First-principles data

rutile TiO2 with 1 Zn for Ti and 2 Ta for Ti in 8 formula units, lowest arrangement found, stress-free, space group Imm2
functional: r2SCAN+rVV10
remark: not checked against measurements
largest displacement of O from its ideal site: 0.13 Å

(In, Ta) co-doped rutile TiO2 with 1 In and 1 Ta on Ti sites in 8 formula units, relaxed to zero stress, lowest-energy configuration sampled, SG P1
functional: r2SCAN+rVV10
remark: not checked against measurements; functionals give different space groups
largest displacement of O from its ideal site: 0.18 Å

(Sc, Mo) co-doped rutile TiO2 with 2 Sc and 1 Mo on Ti sites in 8 formula units, lowest-energy configuration found, zero stress, space group Imm2
functional: r2SCAN+rVV10
remark: not checked against measurements
largest displacement of O from its ideal site: 0.16 Å

rutile TiO2 with 1 Ca for Ti and 2 Ta for Ti in 16 formula units, lowest arrangement found, stress-free, space group P1
functional: r2SCAN+rVV10
remark: not checked against measurements; the rutile cell can't hold a distortion that may lower it
largest displacement of O from its ideal site: 0.27 Å

rutile TiO2 with 1 Y for Ti and 1 Ta for Ti in 8 formula units, lowest arrangement found, stress-free, space group Cm
functional: r2SCAN+rVV10
remark: not checked against measurements
largest displacement of O from its ideal site: 0.25 Å

perovskite SrTiO3 with 2 Sc for Ti and 1 O vacancy in 4 formula units, lowest arrangement found, stress-free, space group Cm
functional: r2SCAN+rVV10
remark: not checked against measurements
largest displacement of O from its ideal site: 0.65 Å

perovskite SrTiO3 with 1 Al for Ti and 1 F for O in 8 formula units, lowest arrangement found, stress-free, space group P1
functional: r2SCAN+rVV10
remark: not checked against measurements; its symmetry isn't settled
largest displacement of O from its ideal site: 0.15 Å
largest displacement of F from its ideal site: 0.07 Å

perovskite-type BaTiO3 in which zirconium replaces 7 of the titanium atoms in 8 formula units, P1, one SQS, σij = 0
functional: r2SCAN+rVV10
remark: not checked against measurements; its symmetry isn't settled
largest displacement of O from its ideal site: 0.09 Å

perovskite-type SrTiO3 in which zirconium replaces 1 of the titanium atoms in 4 formula units, pseudomorphic (001) film on SrRuO3, P4 symmetry
functional: r2SCAN+rVV10
remark: not checked against measurements; functionals give different space groups; for one orientation of the dopants
largest displacement of O from its ideal site: 0.41 Å

rutile TiO2 with 1 Dy for Ti and 1 Ta for Ti in 8 formula units, lowest arrangement found, stress-free, space group Cm
functional: r2SCAN+rVV10
remark: not checked against measurements
largest displacement of O from its ideal site: 0.25 Å

perovskite-type CaTiO3 in which tantalum replaces 1 of the titanium atoms and nitrogen replaces 1 of the oxygen atoms in 8 formula units, relaxed to zero stress, lowest-energy configuration sampled, SG P1
functional: r2SCAN+rVV10
remark: not checked against measurements
largest displacement of O from its ideal site: 0.52 Å
largest displacement of N from its ideal site: 0.45 Å

(Al, Ta) co-doped rutile TiO2 with 1 Al and 1 Ta on Ti sites in 8 formula units, most stable configuration found, (001)-oriented film, -2% in-plane biaxial strain, Cm symmetry
functional: r2SCAN+rVV10
remark: not checked against measurements
largest displacement of O from its ideal site: 0.06 Å

perovskite-type BaTiO3 in which calcium replaces 1 of the barium atoms in 8 formula units, R3m, cell relaxed at zero pressure
functional: r2SCAN+rVV10
remark: not checked against measurements; functionals give different space groups
largest displacement of O from its ideal site: 0.06 Å

perovskite (SrTiO3)_4 cell with 1 O missing and Mg occupying 1 of the Ti positions, lowest-energy configuration found, zero stress, space group Pm
functional: r2SCAN+rVV10
remark: not checked against measurements
largest displacement of O from its ideal site: 0.61 Å

perovskite-type SrTiO3 in which calcium replaces 4 of the strontium atoms in 8 formula units, one quasi-random cell, (001) film at -2% biaxial strain, space group P42mc
functional: r2SCAN+rVV10
remark: not checked against measurements; for one orientation of the dopants
largest displacement of O from its ideal site: 0.37 Å

Ruddlesden-Popper-type Sr3Ti2O7 with hafnium substituting for 1 of the titanium atoms in 2 formula units, C2 symmetry, relaxed to zero stress
functional: r2SCAN+rVV10
remark: not checked against measurements
largest displacement of O from its ideal site: 0.31 Å

perovskite-type SrTiO3 in which barium replaces 3 of the strontium atoms in 4 formula units, lowest-energy configuration found, zero stress, space group Pm
functional: r2SCAN+rVV10
remark: not checked against measurements; a lower form of the perovskite cell exists
largest displacement of O from its ideal site: 0.05 Å

perovskite (SrHfO3)_8 cell with 1 O missing and Sc occupying 2 of the Hf positions, lowest-energy configuration found, zero stress, space group Pm
functional: r2SCAN+rVV10
remark: not checked against measurements
largest displacement of O from its ideal site: 0.45 Å

anatase TiO2 with 2 Sc for Ti and 1 Mo for Ti in 16 formula units, lowest arrangement found, stress-free, space group P-4m2
functional: r2SCAN+rVV10
remark: not checked against measurements
largest displacement of O from its ideal site: 0.13 Å

perovskite BaTiO3 with 6 Sn for Ti in 8 formula units, one quasi-random cell, stress-free, space group P4mm
functional: r2SCAN+rVV10
remark: not checked against measurements
largest displacement of O from its ideal site: 0.09 Å

perovskite-type BaZrO3 in which calcium replaces 1 of the barium atoms in 8 formula units, stress-free, space group Pm
functional: r2SCAN+rVV10
remark: not checked against measurements
largest displacement of O from its ideal site: 0.35 Å

anatase TiO2 co-doped with 1 Mg and 2 Ta on Ti sites per 16 formula units, stress-free P-4m2 cell, most stable atomic arrangement found
functional: r2SCAN+rVV10
remark: not checked against measurements
largest displacement of O from its ideal site: 0.15 Å

perovskite (SrTiO3)_8 cell with 1 Sr missing and Ta occupying 2 of the Ti positions, relaxed to zero stress, lowest-energy configuration sampled, SG P2
functional: r2SCAN+rVV10
remark: not checked against measurements
largest displacement of O from its ideal site: 0.33 Å

anatase TiO2 co-doped with 1 Zn and 2 Sb on Ti sites per 8 formula units, relaxed to zero stress, lowest-energy configuration sampled, SG P2
functional: r2SCAN+rVV10
remark: not checked against measurements
largest displacement of O from its ideal site: 0.16 Å